Simulation summary

| compound | space group | method | remark | mixing energy relative to HgGaAlS3Se and MgGaAlS3Se in the P1 structure [meV atom⁻¹] |
|---|---|---|---|---|
| MgHgGa2Al2S6Se2 | P1 | LAK | doubtful: it includes the strain energy of another functional's geometry | 1.117 |